First-principles data

Within DFT-r2SCAN, monoclinic SrAuScS$_3$ (P2$_1$/m, No. 11) is found to have an absorption of a small sphere in water (400 to 700 nm) of 5.6 μm²/μm³ and an absorption of a small sphere in water (700 to 1350 nm) of 5.3 μm²/μm³.
tetragonal FeCo$_2$ (I4/mmm, No. 139) was studied in DFT-r2SCAN, where its absorption of a small sphere in water (400 to 700 nm) equals 15 μm²/μm³ and its absorption of a small sphere in water (700 to 1350 nm) equals 5.5 μm²/μm³.
Within DFT-r2SCAN, cubic Hf$_3$ZrC$_4$ (Pm$\bar{3}$m, No. 221) is found to have an absorption of a small sphere in water (400 to 700 nm) of 17 μm²/μm³ and an absorption of a small sphere in water (700 to 1350 nm) of 6.8 μm²/μm³.
monoclinic Sn$_6$As$_5$ (C2/m, No. 12) was studied in r2SCAN+rVV10, where its absorption of a small sphere in water (400 to 700 nm) equals 8.8 μm²/μm³ and its absorption of a small sphere in water (700 to 1350 nm) equals 3.0 μm²/μm³.
orthorhombic SrAuGa$_3$ (Cmcm, No. 63) was studied in DFT-r2SCAN, where its absorption of a small sphere in water (400 to 700 nm) equals 17 μm²/μm³ and its absorption of a small sphere in water (700 to 1350 nm) equals 4.8 μm²/μm³.
tetragonal Ag$_2$In (I4/mmm, No. 139) was studied in DFT-r2SCAN, where its absorption of a small sphere in water (400 to 700 nm) equals 15 μm²/μm³ and its absorption of a small sphere in water (700 to 1350 nm) equals 2.5 μm²/μm³.
rhombohedral RuRhPd$_2$ (R3m, No. 160) was studied in DFT-r2SCAN, where its absorption of a small sphere in water (400 to 700 nm) equals 8.3 μm²/μm³ and its absorption of a small sphere in water (700 to 1350 nm) equals 2.3 μm²/μm³.
tetragonal La$_2$PdAu$_3$As$_4$ (P$\bar{4}$m2, No. 115) was studied in DFT-r2SCAN, where its absorption of a small sphere in water (400 to 700 nm) equals 16 μm²/μm³ and its absorption of a small sphere in water (700 to 1350 nm) equals 5.4 μm²/μm³.
Within DFT-r2SCAN, orthorhombic Hf$_2$Zn$_3$ (Cmcm, No. 63) is found to have an absorption of a small sphere in water (400 to 700 nm) of 19 μm²/μm³ and an absorption of a small sphere in water (700 to 1350 nm) of 7.3 μm²/μm³.
cubic MgCo$_2$Ge (Fm$\bar{3}$m, No. 225) was studied in DFT-r2SCAN, where its absorption of a small sphere in water (400 to 700 nm) equals 19 μm²/μm³ and its absorption of a small sphere in water (700 to 1350 nm) equals 4.8 μm²/μm³.
Within DFT-r2SCAN, MgNi5As3 (Cmcm) is found to have an absorption of a small sphere in water (400 to 700 nm) of 22 μm²/μm³ and an absorption of a small sphere in water (700 to 1350 nm) of 5.3 μm²/μm³.
Within r2SCAN+rVV10, monoclinic La$_4$SnAs$_2$S (P2/m, No. 10) is found to have an absorption of a small sphere in water (400 to 700 nm) of 14 μm²/μm³ and an absorption of a small sphere in water (700 to 1350 nm) of 8.3 μm²/μm³.
rhombohedral Y$_2$SbTe (R3m, No. 160) was studied in r2SCAN+rVV10, where its absorption of a small sphere in water (400 to 700 nm) equals 10 μm²/μm³ and its absorption of a small sphere in water (700 to 1350 nm) equals 8.3 μm²/μm³.
Within DFT-r2SCAN, hexagonal VCo$_4$Pt (P6/mmm, No. 191) is found to have an absorption of a small sphere in water (400 to 700 nm) of 9.7 μm²/μm³ and an absorption of a small sphere in water (700 to 1350 nm) of 3.8 μm²/μm³.
Within DFT-r2SCAN, tetragonal Sr$_2$Pt$_4$SnSb$_3$ (P$\bar{4}$m2, No. 115) is found to have an absorption of a small sphere in water (400 to 700 nm) of 26 μm²/μm³ and an absorption of a small sphere in water (700 to 1350 nm) of 7.4 μm²/μm³.
monoclinic Zr$_2$S$_3$ (C2/m, No. 12) was studied in DFT-r2SCAN, where its absorption of a small sphere in water (400 to 700 nm) equals 25 μm²/μm³ and its absorption of a small sphere in water (700 to 1350 nm) equals 11 μm²/μm³.
Within DFT-r2SCAN, tetragonal Fe$_2$NiPt$_3$ (P4/mmm, No. 123) is found to have an absorption of a small sphere in water (400 to 700 nm) of 12 μm²/μm³ and an absorption of a small sphere in water (700 to 1350 nm) of 4.8 μm²/μm³.
tetragonal MoPd$_3$Pt$_4$ (I4/mmm, No. 139) was studied in DFT-r2SCAN, where its absorption of a small sphere in water (400 to 700 nm) equals 10 μm²/μm³ and its absorption of a small sphere in water (700 to 1350 nm) equals 2.2 μm²/μm³.
Within DFT-r2SCAN, monoclinic Mg$_4$Ag$_5$Au (C2/m, No. 12) is found to have an absorption of a small sphere in water (400 to 700 nm) of 16 μm²/μm³ and an absorption of a small sphere in water (700 to 1350 nm) of 1.7 μm²/μm³.
Within DFT-r2SCAN, orthorhombic HfTaNb$_{14}$ (Cmmm, No. 65) is found to have an absorption of a small sphere in water (400 to 700 nm) of 14 μm²/μm³ and an absorption of a small sphere in water (700 to 1350 nm) of 3.8 μm²/μm³.
orthorhombic BiGe$_2$Te$_4$ (Cmcm, No. 63) was studied in r2SCAN+rVV10, where its absorption of a small sphere in water (400 to 700 nm) equals 11 μm²/μm³ and its absorption of a small sphere in water (700 to 1350 nm) equals 2.7 μm²/μm³.
Within DFT-r2SCAN, orthorhombic LuNiGe$_2$ (Cmcm, No. 63) is found to have an absorption of a small sphere in water (400 to 700 nm) of 15 μm²/μm³ and an absorption of a small sphere in water (700 to 1350 nm) of 6.7 μm²/μm³.
Within r2SCAN+rVV10, monoclinic Y$_4$AlTeSe$_2$ (P2/m, No. 10) is found to have an absorption of a small sphere in water (400 to 700 nm) of 25 μm²/μm³ and an absorption of a small sphere in water (700 to 1350 nm) of 10 μm²/μm³.
Sc4Pt2Ag (R-3m) was studied in DFT-r2SCAN, where its absorption of a small sphere in water (400 to 700 nm) equals 23 μm²/μm³ and its absorption of a small sphere in water (700 to 1350 nm) equals 7.2 μm²/μm³.
Within DFT-r2SCAN, LaPd2 (Cmcm) is found to have an absorption of a small sphere in water (400 to 700 nm) of 13 μm²/μm³ and an absorption of a small sphere in water (700 to 1350 nm) of 7.1 μm²/μm³.
monoclinic ZrTiNi$_2$ (P2$_1$/m, No. 11) was studied in DFT-r2SCAN, where its absorption of a small sphere in water (400 to 700 nm) equals 12 μm²/μm³ and its absorption of a small sphere in water (700 to 1350 nm) equals 4.5 μm²/μm³.
triclinic ZnGa$_3$Al (P$\bar{1}$, No. 2) was studied in DFT-r2SCAN, where its absorption of a small sphere in water (400 to 700 nm) equals 3.6 μm²/μm³ and its absorption of a small sphere in water (700 to 1350 nm) equals 1.5 μm²/μm³.
tetragonal Sr$_2$Rh$_3$PdGa$_4$ (P$\bar{4}$m2, No. 115) was studied in DFT-r2SCAN, where its absorption of a small sphere in water (400 to 700 nm) equals 22 μm²/μm³ and its absorption of a small sphere in water (700 to 1350 nm) equals 4.7 μm²/μm³.
Within DFT-r2SCAN, hexagonal BaCuP (P6$_3$/mmc, No. 194) is found to have an absorption of a small sphere in water (400 to 700 nm) of 13 μm²/μm³ and an absorption of a small sphere in water (700 to 1350 nm) of 1.0 μm²/μm³.
rhombohedral GaHf$_4$Se$_8$ (R$\bar{3}$m, No. 166) was studied in r2SCAN+rVV10, where its absorption of a small sphere in water (400 to 700 nm) equals 11 μm²/μm³ and its absorption of a small sphere in water (700 to 1350 nm) equals 2.4 μm²/μm³.
Within DFT-r2SCAN, La2PdIn3 (Pmm2) is found to have an absorption of a small sphere in water (400 to 700 nm) of 18 μm²/μm³ and an absorption of a small sphere in water (700 to 1350 nm) of 5.8 μm²/μm³.
Within DFT-r2SCAN, Li3Cu4F12 (Im-3) is found to have an absorption of a small sphere in water (400 to 700 nm) of 5.5 μm²/μm³ and an absorption of a small sphere in water (700 to 1350 nm) of 28 μm²/μm³.